First-principles data

Formula  Space group  System  Theory  Theoretical E_gap [eV]
MgLaLuS4  I4mm  -  PBE+D3  1.67
SnSi6C7  R3m  +2% biaxial strain parallel to (0001), zero out-of-plane strain  GFN1-xTB (tight binding)  2.07